When Ba5YO6(11-1) [No. 12] is calculated with r2SCAN, the surface energy is 0.50 J m⁻².

When the (110) surface of Li2PtSb [F-43m] is calculated with r2SCAN+rVV10, the surface energy is 0.92 J m⁻².

When the (110) surface of chalcopyrite CuGaS2 [I-42d] is calculated with r2SCAN+rVV10, the surface energy is 0.70 J m⁻².

We ran r2SCAN+rVV10 on Bi23AuTe24Se24(100) [No. 8] and found that its surface energy is 0.37 J m⁻².

When the (111) surface of TiCo5 [Cmmm] is calculated with r2SCAN, the surface energy is 2.62 J m⁻².

We ran r2SCAN on V6CoPd(110) [No. 200] and found that its surface energy is 2.82 J m⁻².

When Ca2In3Sn3(010) [No. 47] is calculated with r2SCAN, the surface energy is 0.54 J m⁻².

We ran r2SCAN+rVV10 on Cd2Zn2TeSe3(30-1) [No. 5] and found that its surface energy is 0.47 J m⁻².

When LaY7Cr8Te8O48(10-11) [No. 2] is calculated with r2SCAN+U (remark: may be polar), the surface energy is 1.32 J m⁻².

When the (101) surface of Ag4TeSe5 [P1] is calculated with r2SCAN (remark: perhaps lowered by a distortion), the surface energy is 0.23 J m⁻².

When L12 scandium trialuminide(100) is calculated with r2SCAN+rVV10, the surface energy is 1.60 J m⁻².

When Zr3CuO(130) [No. 63] is calculated with r2SCAN, the surface energy is 1.67 J m⁻².

We ran r2SCAN on BaLaAlO4(001) [No. 19] and found that its surface energy is 1.09 J m⁻².

We ran r2SCAN on the (11-1) surface of Au9Ge2O8(NO3) [P1] and found that its surface energy is 0.16 J m⁻².

When HfZr2(11-22) [No. 191] is calculated with r2SCAN, the surface energy is 1.91 J m⁻².

We ran r2SCAN on the (113) surface of Zr2IrGa8 [P4/mmm] and found that its surface energy is 0.86 J m⁻².